Relaxed structures from a DFT study of Zr on Ag's site at the 1/2⟨110⟩ edge dislocation in Ag (Fm-3m)

They can include metastable forms and reference structures, such as a clean host or a free molecule. Learned potentials proposed many of the starting structures, and made any amorphous part.

The defect in the dipole's cell (Ag743Zr), relaxed in PBEsol with the first 500 atoms held:
744
Lattice="44.7243 0 0 0.0742 28.0606 2.4825 0 0 9.93" pbc="T T T"
Ag 2.851 1.278 0.74
Ag 17.828 1.309 0.727
Ag 5.831 1.37 0.713
Ag 8.823 1.406 0.7
Ag 11.834 1.407 0.698
Ag 14.84 1.382 0.706
Ag 26.768 0.944 0.816
Ag 29.738 0.881 0.825
Ag 32.713 0.858 0.827
Ag 35.686 0.871 0.828
Ag 38.652 0.923 0.821
Ag 41.619 1.02 0.801
Ag 23.794 1.052 0.793
Ag 44.594 1.149 0.772
Ag 20.813 1.187 0.76
Ag 2.205 8.219 0.763
Ag 18.615 8.267 0.823
Ag 4.942 8.344 0.886
Ag 15.89 8.344 0.969
Ag 7.666 8.354 1.034
Ag 10.408 8.318 1.119
Ag 13.159 8.323 1.093
Ag 7.291 3.689 1.427
Ag 10.323 3.689 1.405
Ag 13.361 3.683 1.412
Ag 16.388 3.652 1.448
Ag 22.384 3.413 1.539
Ag 1.283 3.509 1.516
Ag 19.396 3.549 1.497
Ag 4.277 3.631 1.471
Ag 36.99 10.206 1.524
Ag 39.812 10.262 1.542
Ag 28.304 3.215 1.581
Ag 31.247 3.175 1.585
Ag 34.188 3.17 1.587
Ag 37.128 3.201 1.586
Ag 25.353 3.294 1.567
Ag 40.073 3.27 1.574
Ag 43.03 3.377 1.551
Ag 42.62 10.367 1.566
Ag 0.684 10.513 1.605
Ag 39.712 17.345 1.584
Ag 3.462 10.659 1.667
Ag 6.243 10.733 1.748
Ag 17.342 10.686 1.708
Ag 42.49 17.479 1.653
Ag 0.55 17.631 1.697
Ag 3.353 17.748 1.724
Ag 6.171 17.817 1.743
Ag 14.646 17.824 1.748
Ag 9.02 10.729 1.817
Ag 11.79 10.718 1.832
Ag 14.562 10.723 1.789
Ag 8.997 17.844 1.758
Ag 11.822 17.844 1.761
Ag 8.808 5.973 2.09
Ag 11.844 5.965 2.076
Ag 14.892 5.957 2.115
Ag 17.975 5.896 2.209
Ag 5.738 5.956 2.161
Ag 41.464 5.625 2.344
Ag 23.972 5.651 2.331
Ag 44.409 5.737 2.311
Ag 21.005 5.773 2.288
Ag 2.676 5.865 2.253
Ag 29.819 5.511 2.363
Ag 32.726 5.492 2.366
Ag 35.631 5.503 2.367
Ag 38.542 5.545 2.361
Ag 26.904 5.562 2.354
Ag 38.371 12.588 2.378
Ag 41.173 12.672 2.41
Ag 43.964 12.809 2.443
Ag 7.437 27.154 2.445
Ag 10.408 27.176 2.444
Ag 13.383 27.163 2.445
Ag 2.026 12.96 2.481
Ag 4.818 13.067 2.527
Ag 40.976 19.775 2.482
Ag 40.269 26.726 2.541
Ag 43.249 26.849 2.509
Ag 1.503 26.981 2.479
Ag 19.326 27.015 2.471
Ag 4.472 27.089 2.455
Ag 16.354 27.112 2.452
Ag 7.614 13.105 2.576
Ag 10.404 13.104 2.605
Ag 13.193 13.098 2.594
Ag 15.985 13.076 2.55
Ag 43.745 19.926 2.555
Ag 1.839 20.052 2.575
Ag 4.688 20.14 2.578
Ag 7.549 20.188 2.581
Ag 10.413 20.203 2.584
Ag 13.275 20.193 2.583
Ag 34.289 26.625 2.573
Ag 37.287 26.649 2.564
Ag 1.36 1.215 3.238
Ag 4.34 1.331 3.207
Ag 19.32 1.252 3.226
Ag 7.325 1.394 3.187
Ag 10.328 1.41 3.181
Ag 13.339 1.399 3.183
Ag 16.335 1.353 3.197
Ag 34.17 7.833 3.171
Ag 37.033 7.854 3.174
Ag 39.893 7.911 3.177
Ag 42.737 8.008 3.181
Ag 0.821 8.142 3.21
Ag 39.749 14.986 3.238
Ag 28.253 0.907 3.305
Ag 31.225 0.865 3.309
Ag 34.2 0.86 3.31
Ag 37.169 0.891 3.308
Ag 25.282 0.993 3.289
Ag 40.134 0.966 3.295
Ag 22.304 1.118 3.26
Ag 43.105 1.082 3.269
Ag 19.987 8.192 3.252
Ag 3.578 8.291 3.299
Ag 42.539 15.107 3.282
Ag 0.601 15.26 3.319
Ag 17.251 8.322 3.375
Ag 6.304 8.363 3.445
Ag 3.395 15.386 3.351
Ag 6.198 15.457 3.383
Ag 9.004 15.478 3.409
Ag 11.808 15.476 3.415
Ag 14.612 15.46 3.395
Ag 0.195 22.325 3.434
Ag 3.134 22.431 3.405
Ag 6.052 22.502 3.391
Ag 8.961 22.537 3.387
Ag 11.866 22.54 3.388
Ag 14.774 22.515 3.392
Ag 14.527 8.338 3.522
Ag 41.941 22.197 3.485
Ag 9.034 8.334 3.572
Ag 11.785 8.315 3.603
Ag 38.895 22.092 3.571
Ag 5.781 3.67 3.93
Ag 8.806 3.692 3.894
Ag 11.843 3.686 3.887
Ag 14.876 3.675 3.91
Ag 23.871 3.349 4.037
Ag 41.549 3.32 4.047
Ag 44.516 3.442 4.017
Ag 20.892 3.481 4.002
Ag 2.778 3.575 3.977
Ag 17.894 3.609 3.955
Ag 38.402 10.228 4.015
Ag 41.218 10.309 4.035
Ag 26.83 3.249 4.058
Ag 29.776 3.19 4.066
Ag 32.718 3.168 4.068
Ag 35.658 3.181 4.069
Ag 38.599 3.23 4.064
Ag 44.016 10.436 4.065
Ag 2.073 10.59 4.115
Ag 41.101 17.405 4.104
Ag 4.852 10.708 4.189
Ag 15.952 10.715 4.233
Ag 43.88 17.557 4.16
Ag 1.949 17.695 4.195
Ag 4.76 17.789 4.216
Ag 7.584 17.835 4.234
Ag 10.41 17.846 4.244
Ag 13.234 17.837 4.239
Ag 43.327 24.556 4.23
Ag 1.575 24.684 4.197
Ag 4.529 24.784 4.176
Ag 7.472 24.844 4.168
Ag 16.298 24.805 4.175
Ag 10.412 24.866 4.168
Ag 13.353 24.854 4.169
Ag 7.633 10.738 4.27
Ag 10.406 10.721 4.314
Ag 13.175 10.72 4.3
Ag 37.328 24.352 4.319
Ag 40.337 24.427 4.273
Ag 16.433 5.937 4.64
Ag 7.278 5.972 4.6
Ag 10.327 5.968 4.559
Ag 13.363 5.963 4.571
Ag 19.499 5.839 4.736
Ag 4.199 5.92 4.693
Ag 28.363 5.532 4.842
Ag 31.273 5.498 4.847
Ag 34.178 5.494 4.849
Ag 37.086 5.52 4.848
Ag 25.441 5.602 4.827
Ag 40.001 5.581 4.837
Ag 22.495 5.708 4.795
Ag 42.932 5.678 4.812
Ag 1.173 5.801 4.769
Ag 39.773 12.623 4.877
Ag 42.57 12.736 4.909
Ag 0.633 12.886 4.944
Ag 39.609 19.711 4.902
Ag 2.988 27.04 4.948
Ag 5.954 27.127 4.931
Ag 14.869 27.143 4.93
Ag 17.839 27.069 4.942
Ag 8.922 27.17 4.926
Ag 11.896 27.174 4.927
Ag 3.421 13.022 4.986
Ag 6.216 13.094 5.035
Ag 42.354 19.851 5.01
Ag 38.779 26.68 5.037
Ag 41.759 26.784 5.008
Ag 44.739 26.916 4.976
Ag 20.815 26.952 4.968
Ag 9.01 13.107 5.078
Ag 11.798 13.101 5.087
Ag 14.588 13.092 5.058
Ag 0.425 19.994 5.052
Ag 3.261 20.101 5.06
Ag 6.118 20.168 5.062
Ag 8.981 20.199 5.065
Ag 11.844 20.201 5.067
Ag 14.705 20.178 5.064
Ag 35.791 26.632 5.053
Ag 44.594 1.149 5.736
Ag 20.813 1.187 5.725
Ag 2.851 1.278 5.705
Ag 17.828 1.309 5.692
Ag 5.831 1.37 5.678
Ag 8.823 1.406 5.665
Ag 11.834 1.407 5.663
Ag 14.84 1.382 5.671
Ag 35.602 7.84 5.655
Ag 38.464 7.878 5.658
Ag 41.318 7.954 5.66
Ag 44.147 8.07 5.673
Ag 2.206 8.219 5.728
Ag 41.145 15.039 5.744
Ag 26.768 0.944 5.781
Ag 29.738 0.881 5.79
Ag 32.713 0.858 5.792
Ag 35.686 0.87 5.793
Ag 38.651 0.923 5.786
Ag 41.619 1.02 5.766
Ag 23.794 1.052 5.758
Ag 18.615 8.267 5.788
Ag 43.932 15.184 5.784
Ag 1.997 15.329 5.818
Ag 4.796 15.429 5.849
Ag 4.942 8.344 5.851
Ag 15.89 8.344 5.934
Ag 7.601 15.472 5.88
Ag 10.407 15.479 5.898
Ag 13.21 15.471 5.89
Ag 43.437 22.262 5.939
Ag 1.668 22.382 5.9
Ag 4.594 22.471 5.879
Ag 7.507 22.523 5.871
Ag 10.414 22.542 5.87
Ag 13.32 22.531 5.872
Ag 16.231 22.489 5.879
Ag 7.666 8.354 5.999
Ag 40.428 22.137 6.005
Ag 10.408 8.318 6.084
Ag 13.159 8.323 6.058
Ag 4.277 3.631 6.436
Ag 7.291 3.689 6.392
Ag 10.324 3.689 6.37
Ag 13.361 3.683 6.378
Ag 16.388 3.652 6.413
Ag 28.304 3.215 6.546
Ag 25.353 3.294 6.532
Ag 40.073 3.27 6.54
Ag 22.384 3.413 6.504
Ag 43.03 3.377 6.516
Ag 1.283 3.509 6.481
Ag 19.396 3.549 6.462
Ag 36.99 10.206 6.489
Ag 39.812 10.262 6.507
Ag 42.62 10.367 6.531
Ag 39.712 17.345 6.549
Ag 31.247 3.175 6.55
Ag 34.188 3.17 6.552
Ag 37.128 3.201 6.55
Ag 0.684 10.512 6.57
Ag 3.462 10.659 6.632
Ag 42.49 17.479 6.618
Ag 8.942 24.859 6.65
Ag 6.243 10.733 6.713
Ag 17.343 10.687 6.673
Ag 0.55 17.631 6.662
Ag 3.353 17.748 6.689
Ag 6.171 17.817 6.708
Ag 8.997 17.844 6.723
Ag 11.822 17.844 6.725
Ag 14.646 17.824 6.713
Ag 41.834 24.489 6.733
Ag 0.092 24.622 6.695
Ag 3.054 24.738 6.667
Ag 6.001 24.819 6.653
Ag 14.825 24.834 6.654
Ag 17.773 24.765 6.664
Ag 11.883 24.864 6.651
Ag 9.02 10.73 6.781
Ag 11.79 10.718 6.797
Ag 14.563 10.723 6.754
Ag 38.835 24.379 6.779
Ag 11.843 5.965 7.041
Ag 5.738 5.956 7.126
Ag 8.807 5.973 7.055
Ag 14.893 5.957 7.08
Ag 2.676 5.865 7.218
Ag 17.974 5.896 7.174
Ag 29.819 5.511 7.328
Ag 32.726 5.492 7.331
Ag 35.631 5.503 7.332
Ag 38.542 5.546 7.326
Ag 26.904 5.562 7.319
Ag 41.464 5.625 7.309
Ag 23.972 5.651 7.296
Ag 44.409 5.737 7.276
Ag 21.005 5.773 7.252
Ag 38.371 12.589 7.343
Ag 41.173 12.673 7.375
Ag 43.964 12.809 7.408
Ag 2.026 12.96 7.446
Ag 40.976 19.775 7.447
Ag 1.503 26.981 7.444
Ag 19.326 27.015 7.436
Ag 4.472 27.089 7.42
Ag 16.354 27.112 7.416
Ag 7.437 27.154 7.41
Ag 10.408 27.176 7.409
Ag 13.383 27.163 7.411
Ag 4.818 13.067 7.492
Ag 7.614 13.105 7.541
Ag 15.985 13.076 7.515
Ag 43.745 19.926 7.52
Ag 1.839 20.052 7.54
Ag 4.688 20.14 7.543
Ag 7.549 20.188 7.546
Ag 10.413 20.203 7.549
Ag 13.275 20.193 7.548
Ag 34.289 26.625 7.538
Ag 37.287 26.649 7.529
Ag 40.269 26.726 7.506
Ag 43.249 26.849 7.474
Ag 10.404 13.104 7.57
Ag 13.192 13.098 7.559
Ag 10.327 1.41 8.146
Ag 13.339 1.398 8.148
Ag 34.17 7.833 8.136
Ag 37.033 7.854 8.139
Ag 39.893 7.911 8.141
Ag 42.737 8.008 8.146
Ag 22.304 1.118 8.225
Ag 43.105 1.082 8.234
Ag 1.36 1.215 8.203
Ag 4.34 1.331 8.172
Ag 19.32 1.252 8.191
Ag 7.325 1.394 8.152
Ag 16.335 1.353 8.162
Ag 0.821 8.142 8.175
Ag 19.987 8.192 8.217
Ag 39.749 14.986 8.203
Ag 42.539 15.107 8.247
Ag 28.253 0.907 8.27
Ag 31.225 0.865 8.274
Ag 34.2 0.86 8.275
Ag 37.169 0.891 8.273
Ag 25.282 0.993 8.254
Ag 40.134 0.966 8.26
Ag 3.578 8.291 8.264
Ag 17.251 8.322 8.34
Ag 0.601 15.26 8.284
Ag 3.395 15.386 8.316
Ag 6.198 15.457 8.348
Ag 6.304 8.363 8.41
Ag 9.004 15.478 8.374
Ag 11.808 15.476 8.38
Ag 14.612 15.46 8.36
Ag 41.941 22.198 8.45
Ag 0.196 22.325 8.399
Ag 3.134 22.43 8.37
Ag 6.052 22.502 8.356
Ag 8.961 22.537 8.352
Ag 11.866 22.54 8.353
Ag 14.774 22.515 8.357
Ag 9.034 8.333 8.537
Ag 14.527 8.338 8.487
Ag 38.895 22.092 8.536
Ag 11.785 8.315 8.568
Ag 2.778 3.575 8.942
Ag 17.894 3.609 8.92
Ag 5.782 3.67 8.895
Ag 8.805 3.692 8.86
Ag 11.843 3.686 8.852
Ag 14.877 3.675 8.874
Ag 26.83 3.249 9.023
Ag 29.776 3.19 9.031
Ag 32.718 3.168 9.033
Ag 35.658 3.181 9.034
Ag 38.599 3.23 9.029
Ag 23.871 3.349 9.002
Ag 41.55 3.319 9.012
Ag 44.516 3.442 8.982
Ag 20.893 3.481 8.967
Ag 38.402 10.228 8.98
Ag 41.218 10.309 9
Ag 44.016 10.436 9.03
Ag 2.073 10.59 9.08
Ag 41.101 17.405 9.068
Ag 43.88 17.557 9.124
Ag 4.529 24.783 9.141
Ag 7.472 24.844 9.133
Ag 16.298 24.805 9.14
Ag 10.413 24.866 9.133
Ag 13.353 24.854 9.134
Ag 4.852 10.708 9.154
Ag 7.633 10.737 9.235
Ag 15.952 10.715 9.198
Ag 1.949 17.695 9.159
Ag 4.761 17.789 9.18
Ag 7.584 17.835 9.198
Ag 10.41 17.847 9.208
Ag 13.234 17.837 9.203
Ag 40.337 24.427 9.238
Ag 43.327 24.556 9.195
Ag 1.575 24.684 9.162
Ag 10.405 10.721 9.279
Ag 13.175 10.721 9.265
Ag 37.328 24.352 9.284
Ag 10.328 5.968 9.524
Ag 13.363 5.963 9.535
Ag 16.434 5.937 9.606
Ag 7.278 5.973 9.566
Ag 1.173 5.801 9.734
Ag 19.5 5.839 9.701
Ag 4.199 5.92 9.658
Ag 28.363 5.532 9.807
Ag 31.273 5.498 9.812
Ag 34.178 5.494 9.814
Ag 37.086 5.52 9.813
Ag 25.441 5.602 9.792
Ag 40.001 5.581 9.802
Ag 22.495 5.708 9.76
Ag 42.932 5.678 9.777
Ag 39.773 12.623 9.842
Ag 42.57 12.736 9.874
Ag 0.633 12.886 9.909
Ag 39.609 19.711 9.866
Ag 44.739 26.916 9.94
Ag 2.988 27.04 9.912
Ag 20.815 26.952 9.932
Ag 5.954 27.127 9.895
Ag 14.869 27.143 9.894
Ag 17.839 27.069 9.906
Ag 8.921 27.17 9.89
Ag 11.896 27.174 9.892
Ag 3.421 13.022 9.951
Ag 6.216 13.094 10
Ag 9.01 13.106 10.043
Ag 14.588 13.092 10.023
Ag 42.354 19.851 9.974
Ag 0.425 19.994 10.016
Ag 3.261 20.101 10.024
Ag 6.118 20.168 10.026
Ag 8.981 20.199 10.029
Ag 11.844 20.201 10.031
Ag 14.705 20.178 10.028
Ag 35.791 26.632 10.017
Ag 38.779 26.68 10.001
Ag 41.759 26.784 9.972
Ag 11.798 13.101 10.052
Ag 35.602 7.84 10.62
Ag 38.464 7.878 10.623
Ag 41.318 7.954 10.625
Ag 44.147 8.07 10.638
Ag 41.145 15.039 10.708
Ag 43.932 15.184 10.748
Ag 1.997 15.329 10.782
Ag 4.796 15.429 10.813
Ag 7.601 15.472 10.844
Ag 4.595 22.471 10.843
Ag 7.507 22.523 10.835
Ag 10.414 22.542 10.834
Ag 13.32 22.531 10.836
Ag 16.231 22.489 10.843
Ag 10.406 15.479 10.862
Ag 13.21 15.471 10.854
Ag 43.437 22.262 10.903
Ag 1.668 22.382 10.864
Ag 40.428 22.137 10.969
Ag 3.054 24.739 11.631
Ag 6.002 24.819 11.617
Ag 14.825 24.834 11.618
Ag 17.773 24.765 11.628
Ag 8.943 24.859 11.614
Ag 11.883 24.864 11.615
Ag 38.835 24.379 11.743
Ag 41.834 24.489 11.697
Ag 0.092 24.622 11.659
Ag 21.37 8.112 0.733
Ag 28.516 10.22 1.53
Ag 31.34 10.191 1.513
Ag 34.164 10.189 1.512
Ag 28.626 17.314 1.531
Ag 25.702 10.287 1.554
Ag 22.902 10.405 1.585
Ag 20.122 10.562 1.634
Ag 25.821 17.38 1.6
Ag 23.039 17.519 1.642
Ag 20.261 17.665 1.699
Ag 17.461 17.769 1.724
Ag 30.032 19.7 2.213
Ag 32.78 19.721 2.152
Ag 35.525 19.694 2.204
Ag 32.759 12.558 2.337
Ag 35.566 12.557 2.349
Ag 27.299 19.704 2.341
Ag 38.249 19.676 2.345
Ag 27.154 12.596 2.398
Ag 29.957 12.568 2.353
Ag 24.356 12.706 2.42
Ag 21.568 12.854 2.455
Ag 18.779 12.995 2.498
Ag 24.564 19.815 2.481
Ag 25.291 26.759 2.535
Ag 22.302 26.889 2.504
Ag 21.793 19.962 2.551
Ag 18.978 20.081 2.574
Ag 16.132 20.156 2.579
Ag 31.28 26.632 2.572
Ag 28.278 26.672 2.558
Ag 31.308 7.835 3.17
Ag 25.595 7.932 3.178
Ag 28.447 7.866 3.173
Ag 22.767 8.041 3.195
Ag 28.583 14.947 3.196
Ag 31.375 14.934 3.154
Ag 34.164 14.928 3.151
Ag 36.955 14.932 3.188
Ag 25.787 15.013 3.243
Ag 22.996 15.144 3.283
Ag 20.207 15.295 3.32
Ag 17.413 15.406 3.359
Ag 20.629 22.359 3.434
Ag 17.692 22.456 3.404
Ag 23.609 22.234 3.488
Ag 26.66 22.116 3.577
Ag 29.736 22.073 3.651
Ag 32.78 22.069 3.677
Ag 35.818 22.061 3.654
Ag 32.776 17.315 3.922
Ag 35.547 17.301 3.949
Ag 27.108 10.239 4.028
Ag 29.928 10.201 4.002
Ag 32.751 10.19 3.992
Ag 35.578 10.192 3.999
Ag 24.3 10.338 4.049
Ag 27.222 17.332 4.027
Ag 30.02 17.31 3.962
Ag 38.322 17.309 4.025
Ag 21.51 10.483 4.088
Ag 24.421 17.438 4.094
Ag 18.732 10.632 4.15
Ag 21.656 17.593 4.158
Ag 18.863 17.723 4.193
Ag 16.055 17.801 4.22
Ag 22.225 24.589 4.228
Ag 19.252 24.716 4.193
Ag 31.262 24.349 4.345
Ag 34.3 24.344 4.347
Ag 28.233 24.38 4.311
Ag 25.218 24.461 4.269
Ag 31.4 19.714 4.648
Ag 34.153 19.713 4.646
Ag 31.361 12.559 4.825
Ag 34.165 12.553 4.821
Ag 36.969 12.567 4.845
Ag 28.661 19.694 4.752
Ag 36.888 19.674 4.75
Ag 25.754 12.649 4.886
Ag 28.556 12.583 4.852
Ag 22.958 12.773 4.92
Ag 25.935 19.736 4.895
Ag 20.172 12.928 4.956
Ag 17.382 13.044 5.006
Ag 23.189 19.883 5.005
Ag 20.394 20.026 5.049
Ag 26.783 26.703 5.034
Ag 23.797 26.818 5.002
Ag 17.559 20.123 5.058
Ag 29.776 26.646 5.051
Ag 32.784 26.625 5.055
Ag 29.984 14.934 5.65
Ag 32.774 14.929 5.63
Ag 35.56 14.926 5.649
Ag 29.876 7.846 5.654
Ag 32.741 7.828 5.65
Ag 27.019 7.889 5.661
Ag 24.178 7.979 5.667
Ag 21.368 8.109 5.696
Ag 38.354 14.95 5.695
Ag 27.184 14.97 5.702
Ag 24.385 15.066 5.742
Ag 21.598 15.22 5.783
Ag 18.81 15.357 5.823
Ag 16.011 15.439 5.859
Ag 22.118 22.293 5.939
Ag 19.158 22.411 5.9
Ag 25.129 22.167 6.007
Ag 28.207 22.104 6.089
Ag 37.355 22.067 6.1
Ag 31.261 22.068 6.152
Ag 34.296 22.064 6.157
Ag 31.4 17.312 6.423
Ag 34.162 17.309 6.406
Ag 28.517 10.218 6.493
Ag 31.344 10.181 6.476
Ag 34.165 10.188 6.476
Ag 25.702 10.285 6.517
Ag 22.897 10.393 6.546
Ag 28.621 17.315 6.454
Ag 36.933 17.296 6.466
Ag 25.816 17.37 6.522
Ag 20.121 10.562 6.599
Ag 23.039 17.511 6.62
Ag 20.26 17.663 6.655
Ag 17.461 17.768 6.69
Ag 23.721 24.521 6.729
Ag 20.738 24.655 6.689
Ag 32.781 24.346 6.832
Ag 35.817 24.342 6.819
Ag 26.723 24.404 6.776
Ag 29.749 24.36 6.815
Ag 32.776 19.719 7.113
Ag 30.028 19.706 7.174
Ag 35.525 19.692 7.169
Ag 29.966 12.549 7.313
Ag 32.763 12.554 7.303
Ag 35.566 12.558 7.314
Ag 27.298 19.722 7.302
Ag 38.249 19.676 7.309
Ag 27.154 12.6 7.351
Ag 24.347 12.684 7.38
Ag 21.565 12.85 7.421
Ag 24.567 19.8 7.445
Ag 18.779 12.996 7.463
Ag 21.798 19.96 7.516
Ag 18.977 20.08 7.537
Ag 16.132 20.156 7.544
Ag 31.279 26.631 7.538
Ag 28.277 26.668 7.526
Ag 25.291 26.754 7.5
Ag 22.306 26.884 7.467
Ag 31.308 7.836 8.137
Ag 25.595 7.932 8.144
Ag 28.447 7.866 8.138
Ag 28.594 14.929 8.148
Ag 31.38 14.928 8.116
Ag 34.166 14.927 8.119
Ag 22.768 8.04 8.162
Ag 36.955 14.931 8.152
Ag 25.775 14.991 8.196
Ag 22.991 15.139 8.245
Ag 20.207 15.295 8.288
Ag 17.413 15.406 8.323
Ag 20.632 22.358 8.396
Ag 17.692 22.455 8.37
Ag 26.663 22.128 8.537
Ag 23.614 22.231 8.451
Ag 29.743 22.088 8.612
Ag 32.774 22.067 8.643
Ag 35.819 22.06 8.618
Ag 30.035 17.312 8.916
Ag 32.807 17.313 8.888
Ag 35.56 17.3 8.915
Ag 27.108 10.244 8.989
Ag 29.927 10.202 8.968
Ag 32.753 10.187 8.958
Ag 35.578 10.193 8.964
Ag 24.3 10.339 9.015
Zr 27.219 17.342 8.991
Ag 38.33 17.309 8.99
Ag 21.51 10.48 9.054
Ag 18.732 10.633 9.116
Ag 24.402 17.44 9.07
Ag 21.624 17.595 9.123
Ag 18.849 17.724 9.159
Ag 16.047 17.802 9.184
Ag 25.22 24.458 9.235
Ag 22.224 24.591 9.19
Ag 19.252 24.716 9.157
Ag 34.299 24.342 9.311
Ag 28.233 24.376 9.282
Ag 31.267 24.354 9.314
Ag 31.407 19.714 9.614
Ag 34.154 19.711 9.609
Ag 28.675 19.716 9.728
Ag 36.888 19.675 9.717
Ag 28.556 12.578 9.818
Ag 31.36 12.559 9.789
Ag 34.164 12.553 9.79
Ag 36.969 12.567 9.809
Ag 25.754 12.645 9.853
Ag 22.96 12.774 9.884
Ag 20.173 12.928 9.925
Ag 25.924 19.771 9.872
Ag 17.383 13.045 9.97
Ag 23.182 19.887 9.974
Ag 20.391 20.027 10.012
Ag 17.559 20.124 10.025
Ag 29.775 26.645 10.016
Ag 32.787 26.627 10.021
Ag 26.782 26.704 9.998
Ag 23.799 26.817 9.965
Ag 29.876 7.849 10.619
Ag 32.74 7.831 10.617
Ag 27.019 7.893 10.624
Ag 24.178 7.983 10.632
Ag 29.979 14.94 10.615
Ag 32.77 14.931 10.596
Ag 35.561 14.926 10.615
Ag 38.354 14.949 10.66
Ag 27.185 14.956 10.672
Ag 24.393 15.074 10.709
Ag 21.604 15.223 10.751
Ag 16.011 15.439 10.825
Ag 18.81 15.359 10.787
Ag 22.116 22.298 10.903
Ag 19.16 22.412 10.863
Ag 25.114 22.195 10.983
Ag 28.198 22.104 11.072
Ag 31.253 22.069 11.118
Ag 34.295 22.065 11.118
Ag 37.354 22.067 11.066
Ag 31.399 17.316 11.372
Ag 34.163 17.309 11.38
Ag 36.933 17.297 11.43
Ag 26.722 24.41 11.747
Ag 23.711 24.536 11.699
Ag 20.736 24.656 11.655
Ag 32.781 24.345 11.797
Ag 35.817 24.343 11.784
Ag 29.748 24.359 11.784
